Computed values

HSE06 run on Pt2Sn3 (P63/mmc), substitutional Fe impurity at the Pt site, 8.33% Fe finished: spin polarization P close to the Fermi level = -2.74 %, net magnetic moment of the simulation cell (spin only) = 2.409 μ_B, maximum local spin moment = 3.037 μ_B
PBEsol run on Sc2ZrCo3 (P-3m1), substitutional Ir impurity at the Co site (next to 4 Sc and 4 Zr), 1 in 18 finished: spin polarization P close to the Fermi level = 15.08 %
SOGGA run on TaVPd6 (P4/mmm) (remark: doubtful: the average over energy may be far from the value at the Fermi level itself, and can even change the other way) finished: spin polarization P close to the Fermi level = 80.65 %
r2SCAN run on LaIrO4 (P21/c), Rh substituting for Ir, 1 in 4 (remark: doubtful: the average over energy may be far from the value at the Fermi level itself, and can even change the other way) finished: spin polarization P close to the Fermi level = -14.04 %
r2SCAN run on fcc Cu, Co on a lattice site, 12.5% Co finished: spin polarization P close to the Fermi level = -15.80 %, net magnetic moment of the simulation cell (spin only) = 1.8 μ_B, maximum local spin moment = 1.867 μ_B
r2SCAN run on Co, slab cut parallel to the (0001) plane, about 15 Å thick, with Cu for the outermost Co (remark: doubtful) finished: spin polarization P close to the Fermi level = -59.16 %
optPBE-vdW run on Fe3Te8 (R-3), substitutional Ni impurity at the Fe site, 1 in 9 (remark: doubtful) finished: spin polarization P close to the Fermi level = -38.65 %
PBEsol run on CrSnO2 (R-3m), substitutional F impurity at the O site, 1 in 14 finished: spin polarization P close to the Fermi level = 19.88 %, net magnetic moment of the simulation cell (spin only) = 20.65 μ_B, maximum local spin moment = 2.566 μ_B